Relaxed structures from a DFT study of O at the coincidence interface of Cu(111) with Mo(110)

They can include metastable forms and reference structures, such as a clean host or a free molecule. Learned potentials proposed many of the starting structures, and made any amorphous part.

A periodic cell (Cu119Mo64O), relaxed in r2SCAN with the first 36 atoms held:
184
Lattice="0 8.7579 0 -12.641 0 0 0 0.8356 21.565" pbc="T T T"
Mo -6.315 2.21 18.606
Mo -3.156 2.21 18.606
Mo -12.635 2.297 18.583
Mo -9.477 2.297 18.583
Mo -7.895 4.444 18.608
Mo -4.735 4.381 18.596
Mo -1.576 4.444 18.608
Mo -11.056 4.502 18.569
Mo -6.315 6.589 18.606
Mo -3.156 6.589 18.606
Mo -12.635 6.676 18.583
Mo -9.477 6.676 18.583
Mo -7.895 8.823 18.608
Mo -4.735 8.76 18.596
Mo -1.576 8.823 18.608
Mo -11.056 8.881 18.569
Cu -12.337 0.943 20.82
Cu -9.775 0.943 20.82
Cu -4.735 1.408 20.832
Cu -11.056 3.079 20.787
Cu -12.337 5.322 20.82
Cu -9.775 5.322 20.82
Cu -4.735 5.787 20.832
Cu -11.056 7.458 20.787
Cu -7.267 1.236 20.907
Cu -2.204 1.236 20.907
Cu -8.517 3.266 20.888
Cu -0.954 3.266 20.888
Cu -6.01 3.55 20.863
Cu -3.46 3.55 20.863
Cu -7.267 5.615 20.907
Cu -2.204 5.615 20.907
Cu -8.517 7.645 20.888
Cu -0.954 7.645 20.888
Cu -6.01 7.929 20.863
Cu -3.46 7.929 20.863
Cu -12.31 1.747 1.344
Cu -9.767 1.745 1.342
Cu -11.038 3.919 1.324
Cu -12.309 6.127 1.341
Cu -9.766 6.124 1.34
Cu -11.039 8.299 1.324
Cu -7.215 1.849 1.399
Cu -4.712 1.901 1.396
Cu -2.213 1.85 1.41
Cu -8.488 3.98 1.373
Cu -0.943 3.983 1.377
Cu -5.959 4.077 1.399
Cu -3.468 4.078 1.405
Cu -7.217 6.227 1.399
Cu -2.214 6.232 1.405
Cu -4.715 6.282 1.39
Cu -8.49 8.359 1.371
Cu -0.943 8.363 1.38
Cu -5.961 8.457 1.4
Cu -3.468 8.457 1.409
Cu -11.019 1.06 3.391
Cu -8.482 1.09 3.42
Cu -0.913 1.092 3.44
Cu -12.287 3.259 3.402
Cu -9.751 3.259 3.396
Cu -11.018 5.439 3.388
Cu -8.485 5.467 3.424
Cu -0.914 5.474 3.426
Cu -12.284 7.637 3.404
Cu -9.752 7.637 3.395
Cu -5.95 1.129 3.475
Cu -3.437 1.132 3.493
Cu -7.213 3.302 3.455
Cu -4.692 3.324 3.483
Cu -2.179 3.308 3.469
Cu -5.954 5.509 3.47
Cu -3.443 5.516 3.477
Cu -7.218 7.682 3.453
Cu -4.699 7.705 3.482
Cu -2.179 7.688 3.471
Cu -10.992 2.535 5.445
Cu -12.253 0.347 5.463
Cu -9.735 0.345 5.459
Cu -7.207 0.385 5.512
Cu -2.14 0.399 5.55
Cu -8.473 2.548 5.483
Cu -5.933 2.595 5.543
Cu -0.882 2.56 5.496
Cu -12.257 4.733 5.455
Cu -9.739 4.723 5.465
Cu -7.211 4.763 5.512
Cu -4.68 4.799 5.546
Cu -2.151 4.79 5.517
Cu -10.991 6.908 5.454
Cu -8.479 6.929 5.483
Cu -0.878 6.943 5.491
Cu -5.946 6.975 5.541
Cu -4.672 0.418 5.563
Cu -3.403 2.603 5.564
Cu -3.417 6.991 5.551
Cu -12.221 1.782 7.506
Cu -9.728 1.773 7.53
Cu -10.985 3.958 7.528
Cu -8.481 3.994 7.54
Cu -0.867 4.034 7.521
Cu -9.731 6.149 7.546
Cu -12.229 6.17 7.518
Cu -10.975 8.326 7.526
Cu -8.471 8.372 7.537
Cu -7.204 1.861 7.565
Cu -4.649 1.943 7.635
Cu -2.08 1.882 7.649
Cu -5.938 4.104 7.596
Cu -3.403 4.139 7.599
Cu -7.211 6.239 7.563
Cu -4.664 6.326 7.622
Cu -2.122 6.303 7.589
Cu -0.821 8.419 7.572
Cu -5.925 8.487 7.601
Cu -3.371 8.513 7.642
Cu -12.303 3.214 9.523
Cu -10.923 0.88 9.59
Cu -8.425 1.034 9.613
Cu -9.705 3.111 9.639
Cu -7.19 3.385 9.617
Cu -2.163 3.547 9.62
Cu -8.434 5.414 9.61
Cu -0.863 5.52 9.585
Cu -12.197 7.502 9.613
Cu -7.175 7.76 9.609
Cu -5.939 1.35 9.691
Cu -3.365 1.429 9.727
Cu -4.662 3.633 9.724
Cu -10.964 5.261 9.669
Cu -5.924 5.726 9.675
Cu -3.357 5.869 9.73
Cu -9.684 7.492 9.668
Cu -4.643 8.02 9.732
Cu -2.019 8.01 9.674
O -0.018 1.558 10.707
Mo -4.734 2.203 11.949
Mo -1.606 2.223 11.879
Mo -11.065 2.304 11.89
Mo -7.925 2.266 11.909
Mo -6.324 4.409 11.924
Mo -3.161 4.378 11.925
Mo -12.633 4.546 11.902
Mo -9.483 4.461 11.905
Mo -7.902 6.636 11.895
Mo -4.764 6.577 11.947
Mo -1.593 6.622 11.892
Mo -11.057 6.676 11.909
Mo -6.33 8.773 11.927
Mo -9.476 8.87 11.921
Mo -0.027 8.744 11.957
Mo -3.186 8.776 11.95
Mo -6.328 2.225 14.141
Mo -3.171 2.224 14.149
Mo -9.481 2.274 14.138
Mo -0.01 2.26 14.121
Mo -7.902 4.443 14.134
Mo -4.747 4.406 14.148
Mo -1.589 4.42 14.121
Mo -11.063 4.458 14.118
Mo -9.486 6.647 14.127
Mo -6.327 6.604 14.147
Mo -3.163 6.594 14.145
Mo -11.067 8.846 14.123
Mo -7.907 8.818 14.133
Mo -1.589 8.805 14.135
Mo -0.007 6.62 14.156
Mo -4.75 8.784 14.155
Mo -7.902 2.25 16.378
Mo -4.739 2.214 16.386
Mo -1.583 2.246 16.38
Mo -11.06 2.282 16.364
Mo -6.32 4.413 16.385
Mo -3.158 4.414 16.386
Mo -9.48 4.464 16.371
Mo -0.001 4.452 16.37
Mo -7.901 6.63 16.379
Mo -4.74 6.593 16.385
Mo -1.58 6.623 16.379
Mo -11.061 6.659 16.364
Mo -9.477 8.838 16.374
Mo -6.321 8.795 16.385
Mo -3.163 8.789 16.393
Mo -0.001 8.841 16.367

A slab (Cu120Mo64O), relaxed in r2SCAN with the first 36 atoms held:
185
Lattice="0 8.7579 0 -12.641 0 0 0 0 32.21" pbc="T T F"
Mo -4.735 0.002 13.129
Mo -11.056 0.123 13.102
Mo -7.895 0.065 13.141
Mo -1.576 0.065 13.141
Mo -6.315 2.21 13.139
Mo -3.156 2.21 13.139
Mo -12.635 2.297 13.116
Mo -9.477 2.297 13.116
Mo -7.895 4.444 13.141
Mo -4.735 4.381 13.129
Mo -1.576 4.444 13.141
Mo -11.056 4.502 13.102
Mo -6.315 6.589 13.139
Mo -3.156 6.589 13.139
Mo -12.635 6.676 13.116
Mo -9.477 6.676 13.116
Cu -11.056 3.079 15.319
Cu -11.056 7.458 15.319
Cu -12.337 0.943 15.353
Cu -9.775 0.943 15.353
Cu -7.267 1.236 15.44
Cu -2.204 1.236 15.44
Cu -4.735 1.408 15.365
Cu -8.517 3.266 15.421
Cu -0.954 3.266 15.421
Cu -6.01 3.55 15.396
Cu -3.46 3.55 15.396
Cu -12.337 5.322 15.353
Cu -9.775 5.322 15.353
Cu -7.267 5.615 15.44
Cu -2.204 5.615 15.44
Cu -4.735 5.787 15.365
Cu -8.517 7.645 15.421
Cu -0.954 7.645 15.421
Cu -6.01 7.929 15.396
Cu -3.46 7.929 15.396
O -4.734 0.654 5.28
Mo -6.307 0.042 6.415
Mo -3.163 0.042 6.415
Mo -9.457 0.061 6.489
Mo -0.013 0.061 6.488
Mo -7.907 2.245 6.521
Mo -1.56 2.248 6.522
Mo -11.056 2.269 6.503
Mo -4.735 2.319 6.474
Mo -12.628 4.445 6.489
Mo -9.479 4.45 6.49
Mo -6.325 4.415 6.484
Mo -3.144 4.42 6.481
Mo -4.739 6.509 6.532
Mo -11.058 6.634 6.499
Mo -7.892 6.657 6.504
Mo -1.577 6.656 6.503
Mo -11.056 0.079 8.648
Mo -4.736 0.055 8.639
Mo -6.317 2.239 8.646
Mo -3.153 2.239 8.644
Mo -12.639 2.258 8.648
Mo -9.474 2.258 8.649
Mo -12.635 6.64 8.649
Mo -6.321 6.632 8.649
Mo -3.149 6.632 8.649
Mo -7.902 0.056 8.676
Mo -1.57 0.056 8.675
Mo -7.895 4.444 8.657
Mo -4.736 4.435 8.68
Mo -1.577 4.445 8.657
Mo -11.056 4.455 8.653
Mo -9.477 6.64 8.65
Mo -6.317 0.046 10.911
Mo -3.154 0.046 10.911
Mo -9.47 0.085 10.897
Mo -0.001 0.085 10.897
Mo -4.735 2.22 10.906
Mo -11.056 2.28 10.899
Mo -7.893 2.26 10.914
Mo -1.577 2.261 10.913
Mo -6.315 4.426 10.908
Mo -3.156 4.426 10.908
Mo -12.638 4.463 10.897
Mo -9.474 4.462 10.897
Mo -7.893 6.63 10.912
Mo -4.735 6.614 10.907
Mo -1.579 6.63 10.912
Mo -11.056 6.664 10.898
Cu -11.056 0.359 17.431
Cu -12.325 2.563 17.447
Cu -9.786 2.564 17.447
Cu -11.056 4.738 17.431
Cu -12.325 6.942 17.447
Cu -9.786 6.943 17.447
Cu -8.51 0.42 17.477
Cu -0.959 0.419 17.477
Cu -5.981 0.512 17.495
Cu -3.487 0.511 17.495
Cu -7.238 2.665 17.5
Cu -4.734 2.714 17.484
Cu -2.23 2.663 17.5
Cu -8.51 4.799 17.477
Cu -0.959 4.798 17.477
Cu -5.981 4.891 17.495
Cu -3.487 4.89 17.495
Cu -7.238 7.044 17.5
Cu -2.23 7.042 17.5
Cu -4.734 7.092 17.484
Cu -11.055 1.869 19.506
Cu -8.52 1.895 19.533
Cu -0.948 1.893 19.532
Cu -12.321 4.065 19.512
Cu -9.788 4.066 19.512
Cu -11.055 6.247 19.506
Cu -8.52 6.274 19.533
Cu -0.948 6.272 19.532
Cu -12.321 8.444 19.512
Cu -9.788 8.445 19.512
Cu -5.991 1.924 19.563
Cu -3.478 1.923 19.563
Cu -7.253 4.103 19.554
Cu -4.734 4.115 19.564
Cu -2.215 4.101 19.553
Cu -5.991 6.303 19.563
Cu -3.478 6.302 19.563
Cu -7.253 8.482 19.554
Cu -4.734 8.494 19.564
Cu -2.215 8.48 19.553
Cu -12.319 1.157 21.581
Cu -9.791 1.158 21.583
Cu -7.262 1.176 21.614
Cu -4.735 1.18 21.627
Cu -2.208 1.174 21.611
Cu -11.055 3.344 21.577
Cu -8.527 3.356 21.598
Cu -5.998 3.37 21.625
Cu -3.472 3.369 21.623
Cu -0.943 3.354 21.594
Cu -12.319 5.536 21.581
Cu -9.791 5.537 21.583
Cu -7.262 5.555 21.614
Cu -4.735 5.559 21.628
Cu -2.208 5.553 21.611
Cu -11.055 7.723 21.577
Cu -8.527 7.735 21.598
Cu -5.998 7.749 21.625
Cu -3.472 7.747 21.623
Cu -0.943 7.733 21.594
Cu -11.053 0.421 23.638
Cu -12.317 2.612 23.642
Cu -9.79 2.612 23.643
Cu -11.053 4.8 23.638
Cu -12.317 6.991 23.642
Cu -9.79 6.991 23.644
Cu -8.526 0.428 23.656
Cu -5.998 0.436 23.679
Cu -3.469 0.435 23.677
Cu -0.94 0.427 23.653
Cu -7.262 2.623 23.669
Cu -4.733 2.626 23.681
Cu -2.204 2.622 23.666
Cu -8.526 4.807 23.656
Cu -5.998 4.815 23.679
Cu -3.469 4.814 23.677
Cu -0.94 4.806 23.653
Cu -7.262 7.002 23.669
Cu -4.733 7.005 23.681
Cu -2.204 7 23.667
Cu -11.051 1.88 25.683
Cu -8.527 1.885 25.698
Cu -5.997 1.891 25.718
Cu -3.463 1.891 25.715
Cu -0.934 1.884 25.695
Cu -12.312 4.071 25.686
Cu -9.789 4.071 25.688
Cu -7.263 4.078 25.71
Cu -4.73 4.081 25.72
Cu -2.198 4.077 25.706
Cu -11.051 6.259 25.684
Cu -8.527 6.264 25.699
Cu -5.997 6.27 25.718
Cu -3.463 6.27 25.716
Cu -0.934 6.263 25.695
Cu -12.312 8.45 25.686
Cu -9.789 8.45 25.688
Cu -7.263 8.457 25.71
Cu -4.73 8.46 25.72
Cu -2.198 8.456 25.707

A slab (Cu120Mo64O), relaxed in r2SCAN with the first 36 atoms held:
185
Lattice="0 8.7579 0 -12.641 0 0 0 0 32.21" pbc="T T F"
Mo -4.735 0.002 13.129
Mo -11.056 0.123 13.102
Mo -7.895 0.065 13.141
Mo -1.576 0.065 13.141
Mo -6.315 2.21 13.139
Mo -3.156 2.21 13.139
Mo -12.635 2.297 13.116
Mo -9.477 2.297 13.116
Mo -7.895 4.444 13.141
Mo -4.735 4.381 13.129
Mo -1.576 4.444 13.141
Mo -11.056 4.502 13.102
Mo -6.315 6.589 13.139
Mo -3.156 6.589 13.139
Mo -12.635 6.676 13.116
Mo -9.477 6.676 13.116
Cu -11.056 3.079 15.319
Cu -11.056 7.458 15.319
Cu -12.337 0.943 15.353
Cu -9.775 0.943 15.353
Cu -7.267 1.236 15.44
Cu -2.204 1.236 15.44
Cu -4.735 1.408 15.365
Cu -8.517 3.266 15.421
Cu -0.954 3.266 15.421
Cu -6.01 3.55 15.396
Cu -3.46 3.55 15.396
Cu -12.337 5.322 15.353
Cu -9.775 5.322 15.353
Cu -7.267 5.615 15.44
Cu -2.204 5.615 15.44
Cu -4.735 5.787 15.365
Cu -8.517 7.645 15.421
Cu -0.954 7.645 15.421
Cu -6.01 7.929 15.396
Cu -3.46 7.929 15.396
Mo -12.637 0.072 6.493
Mo -9.473 0.072 6.494
Mo -6.315 0.057 6.5
Mo -3.156 0.057 6.5
Mo -4.736 2.243 6.502
Mo -11.055 2.264 6.493
Mo -7.894 2.254 6.498
Mo -1.576 2.254 6.497
Mo -6.315 4.436 6.5
Mo -3.156 4.436 6.5
Mo -12.637 4.45 6.494
Mo -9.474 4.451 6.494
Mo -11.055 6.643 6.493
Mo -7.894 6.633 6.498
Mo -4.735 6.623 6.502
Mo -1.576 6.633 6.497
Mo -11.056 0.076 8.648
Mo -11.056 4.455 8.648
Mo -7.895 0.065 8.656
Mo -4.735 0.054 8.66
Mo -1.576 0.065 8.656
Mo -6.314 2.247 8.659
Mo -3.155 2.247 8.659
Mo -12.637 2.262 8.651
Mo -9.475 2.262 8.651
Mo -7.895 4.444 8.656
Mo -4.735 4.433 8.659
Mo -1.576 4.444 8.656
Mo -12.637 6.641 8.651
Mo -9.475 6.641 8.651
Mo -6.314 6.626 8.659
Mo -3.155 6.626 8.659
Mo -6.316 0.046 10.912
Mo -3.155 0.046 10.912
Mo -12.637 0.084 10.9
Mo -9.474 0.083 10.9
Mo -4.735 2.228 10.911
Mo -11.056 2.281 10.895
Mo -7.894 2.255 10.909
Mo -1.576 2.255 10.909
Mo -6.315 4.425 10.911
Mo -3.155 4.425 10.912
Mo -12.637 4.463 10.9
Mo -9.474 4.462 10.899
Mo -7.894 6.633 10.909
Mo -4.735 6.606 10.911
Mo -1.577 6.633 10.908
Mo -11.056 6.66 10.895
Cu -11.055 0.354 17.428
Cu -12.325 2.558 17.446
Cu -9.786 2.559 17.447
Cu -11.056 4.732 17.43
Cu -12.326 6.938 17.445
Cu -9.784 6.939 17.445
Cu -8.508 0.418 17.476
Cu -0.961 0.416 17.476
Cu -5.981 0.511 17.497
Cu -3.488 0.51 17.497
Cu -7.237 2.663 17.501
Cu -4.734 2.713 17.488
Cu -2.232 2.662 17.501
Cu -8.508 4.796 17.474
Cu -0.961 4.795 17.474
Cu -5.98 4.89 17.496
Cu -3.488 4.889 17.497
Cu -7.236 7.043 17.499
Cu -2.232 7.042 17.499
Cu -4.734 7.092 17.485
Cu -11.055 1.864 19.504
Cu -8.518 1.892 19.531
Cu -0.952 1.891 19.531
Cu -12.325 4.06 19.507
Cu -9.784 4.062 19.507
Cu -11.055 6.244 19.496
Cu -8.518 6.27 19.529
Cu -0.951 6.268 19.528
Cu -12.323 8.441 19.506
Cu -9.788 8.441 19.507
Cu -5.99 1.922 19.568
Cu -3.48 1.921 19.567
Cu -7.251 4.102 19.555
Cu -4.735 4.117 19.571
Cu -2.219 4.101 19.554
Cu -5.99 6.304 19.564
Cu -3.479 6.303 19.564
Cu -7.251 8.481 19.557
Cu -4.735 8.494 19.569
Cu -2.218 8.48 19.556
Cu -12.323 1.153 21.574
Cu -9.787 1.153 21.576
Cu -7.258 1.17 21.621
Cu -4.736 1.173 21.639
Cu -2.212 1.168 21.618
Cu -11.055 3.34 21.562
Cu -8.517 3.348 21.599
Cu -0.953 3.346 21.597
Cu -5.996 3.36 21.628
Cu -3.475 3.359 21.628
Cu -12.319 5.531 21.569
Cu -9.791 5.532 21.57
Cu -7.258 5.55 21.613
Cu -2.212 5.549 21.61
Cu -4.735 5.562 21.639
Cu -11.055 7.718 21.565
Cu -8.525 7.73 21.591
Cu -5.996 7.745 21.634
Cu -3.475 7.745 21.631
Cu -0.944 7.728 21.588
Cu -11.054 0.422 23.624
Cu -8.529 0.426 23.648
Cu -0.938 0.425 23.646
Cu -12.314 2.615 23.625
Cu -9.794 2.615 23.626
Cu -11.054 4.8 23.623
Cu -8.535 4.807 23.639
Cu -0.934 4.805 23.637
Cu -12.314 6.99 23.629
Cu -9.795 6.991 23.63
Cu -5.995 0.431 23.705
Cu -3.473 0.43 23.704
Cu -7.25 2.608 23.697
Cu -4.734 2.61 23.704
Cu -2.217 2.606 23.697
Cu -6.002 4.8 23.669
Cu -3.466 4.798 23.667
Cu -7.264 6.995 23.663
Cu -4.734 7.014 23.713
Cu -2.204 6.994 23.66
Cu -11.053 1.88 25.671
Cu -8.561 1.887 25.683
Cu -0.904 1.885 25.681
Cu -12.303 4.072 25.676
Cu -9.803 4.072 25.678
Cu -7.293 4.09 25.695
Cu -4.733 4.113 25.696
Cu -2.172 4.088 25.694
Cu -6.018 6.247 25.707
Cu -3.447 6.246 25.704
Cu -11.053 6.257 25.672
Cu -8.545 6.255 25.691
Cu -0.92 6.254 25.688
Cu -12.3 8.446 25.678
Cu -9.805 8.447 25.679
Cu -7.314 8.428 25.69
Cu -2.15 8.427 25.687
Cu -6.078 1.926 25.813
Cu -3.388 1.925 25.81
Cu -4.732 8.371 25.816
O -4.732 1.162 26.864

A slab (Cu120Mo64O), relaxed in r2SCAN with the first 36 atoms held:
185
Lattice="0 8.7579 0 -12.641 0 0 0 0 32.21" pbc="T T F"
Mo -4.735 0.002 13.129
Mo -11.056 0.123 13.102
Mo -7.895 0.065 13.141
Mo -1.576 0.065 13.141
Mo -6.315 2.21 13.139
Mo -3.156 2.21 13.139
Mo -12.635 2.297 13.116
Mo -9.477 2.297 13.116
Mo -7.895 4.444 13.141
Mo -4.735 4.381 13.129
Mo -1.576 4.444 13.141
Mo -11.056 4.502 13.102
Mo -6.315 6.589 13.139
Mo -3.156 6.589 13.139
Mo -12.635 6.676 13.116
Mo -9.477 6.676 13.116
Cu -11.056 3.079 15.319
Cu -11.056 7.458 15.319
Cu -12.337 0.943 15.353
Cu -9.775 0.943 15.353
Cu -7.267 1.236 15.44
Cu -2.204 1.236 15.44
Cu -4.735 1.408 15.365
Cu -8.517 3.266 15.421
Cu -0.954 3.266 15.421
Cu -6.01 3.55 15.396
Cu -3.46 3.55 15.396
Cu -12.337 5.322 15.353
Cu -9.775 5.322 15.353
Cu -7.267 5.615 15.44
Cu -2.204 5.615 15.44
Cu -4.735 5.787 15.365
Cu -8.517 7.645 15.421
Cu -0.954 7.645 15.421
Cu -6.01 7.929 15.396
Cu -3.46 7.929 15.396
Mo -12.637 0.072 6.494
Mo -9.474 0.071 6.494
Mo -6.315 0.057 6.501
Mo -3.156 0.057 6.5
Mo -4.736 2.243 6.502
Mo -11.056 2.264 6.492
Mo -7.895 2.254 6.498
Mo -1.577 2.254 6.497
Mo -6.315 4.436 6.501
Mo -3.156 4.436 6.5
Mo -12.637 4.45 6.494
Mo -9.474 4.451 6.494
Mo -11.056 6.643 6.493
Mo -7.894 6.633 6.498
Mo -4.735 6.622 6.502
Mo -1.576 6.633 6.497
Mo -11.056 0.076 8.649
Mo -11.056 4.454 8.648
Mo -7.895 0.064 8.657
Mo -4.735 0.054 8.66
Mo -1.576 0.065 8.656
Mo -6.315 2.247 8.659
Mo -3.156 2.247 8.659
Mo -12.637 2.262 8.651
Mo -9.475 2.262 8.651
Mo -7.895 4.444 8.656
Mo -4.735 4.433 8.659
Mo -1.576 4.444 8.656
Mo -12.637 6.641 8.651
Mo -9.475 6.641 8.651
Mo -6.315 6.625 8.659
Mo -3.155 6.625 8.659
Mo -6.316 0.046 10.912
Mo -3.155 0.046 10.912
Mo -12.637 0.084 10.9
Mo -9.474 0.083 10.9
Mo -4.735 2.227 10.911
Mo -11.056 2.28 10.895
Mo -7.894 2.255 10.908
Mo -1.576 2.255 10.909
Mo -6.316 4.425 10.912
Mo -3.155 4.425 10.912
Mo -12.637 4.462 10.9
Mo -9.474 4.462 10.9
Mo -7.894 6.634 10.908
Mo -4.735 6.606 10.911
Mo -1.576 6.633 10.909
Mo -11.056 6.66 10.895
Cu -11.055 0.355 17.43
Cu -12.327 2.56 17.447
Cu -9.786 2.559 17.444
Cu -11.056 4.734 17.428
Cu -12.326 6.939 17.446
Cu -9.785 6.939 17.445
Cu -8.509 0.416 17.476
Cu -0.96 0.417 17.477
Cu -5.979 0.511 17.495
Cu -3.486 0.511 17.499
Cu -7.235 2.662 17.5
Cu -4.732 2.712 17.486
Cu -2.231 2.662 17.502
Cu -8.509 4.795 17.475
Cu -0.96 4.796 17.475
Cu -5.979 4.89 17.493
Cu -3.486 4.891 17.497
Cu -7.235 7.041 17.499
Cu -2.231 7.042 17.501
Cu -4.733 7.093 17.485
Cu -11.056 1.865 19.501
Cu -8.518 1.891 19.528
Cu -0.951 1.891 19.535
Cu -12.323 4.062 19.509
Cu -9.788 4.061 19.507
Cu -11.056 6.244 19.499
Cu -8.518 6.27 19.527
Cu -0.95 6.27 19.531
Cu -12.323 8.441 19.509
Cu -9.789 8.441 19.51
Cu -5.986 1.921 19.567
Cu -3.477 1.922 19.572
Cu -7.251 4.101 19.552
Cu -4.733 4.116 19.564
Cu -2.216 4.103 19.552
Cu -5.988 6.301 19.563
Cu -3.478 6.305 19.57
Cu -7.25 8.48 19.551
Cu -4.732 8.495 19.571
Cu -2.216 8.481 19.561
Cu -12.324 1.148 21.58
Cu -9.79 1.155 21.573
Cu -7.256 1.167 21.613
Cu -4.733 1.175 21.645
Cu -2.208 1.168 21.628
Cu -11.059 3.338 21.569
Cu -0.949 3.349 21.593
Cu -8.522 3.35 21.59
Cu -5.99 3.364 21.623
Cu -3.471 3.367 21.626
Cu -12.32 5.531 21.574
Cu -9.79 5.531 21.572
Cu -7.259 5.551 21.607
Cu -4.734 5.558 21.632
Cu -2.207 5.552 21.615
Cu -11.056 7.718 21.57
Cu -8.524 7.731 21.591
Cu -5.996 7.743 21.625
Cu -3.472 7.744 21.642
Cu -0.944 7.728 21.595
Cu -11.05 0.421 23.624
Cu -8.53 0.429 23.642
Cu -12.32 2.604 23.63
Cu -9.79 2.615 23.629
Cu -11.052 4.797 23.627
Cu -8.528 4.804 23.645
Cu -0.934 4.799 23.638
Cu -12.309 6.986 23.631
Cu -9.79 6.99 23.635
Cu -5.99 0.42 23.7
Cu -3.469 0.429 23.709
Cu -0.948 0.411 23.675
Cu -7.259 2.615 23.658
Cu -4.72 2.617 23.701
Cu -2.217 2.613 23.685
Cu -6.004 4.809 23.665
Cu -3.468 4.819 23.669
Cu -7.271 6.997 23.66
Cu -4.741 7.012 23.704
Cu -2.198 7.008 23.69
Cu -11.042 1.875 25.672
Cu -8.539 1.879 25.688
Cu -6.045 1.911 25.704
Cu -0.891 1.904 25.68
Cu -12.302 4.07 25.677
Cu -9.791 4.062 25.68
Cu -7.277 4.077 25.701
Cu -4.743 4.097 25.703
Cu -2.189 4.093 25.69
Cu -11.04 6.247 25.677
Cu -3.465 6.234 25.706
Cu -0.907 6.248 25.68
Cu -8.542 6.252 25.693
Cu -6.028 6.254 25.704
Cu -12.286 8.435 25.67
Cu -9.791 8.443 25.679
Cu -7.293 8.443 25.695
Cu -3.465 1.963 25.826
Cu -4.805 8.419 25.834
Cu -2.128 8.417 25.821
O -3.462 0.422 26.896
